{"formula": "ZnLiLa2Cd8", "sg": "Pmm2, #25", "xc": "vdW-DF2", "remark": "doubtful: it includes the strain energy of another functional's geometry", "energy of mixing from Cd4LaZn and Cd4LaLi in the Pmma structure [meV/atom]": 0.636}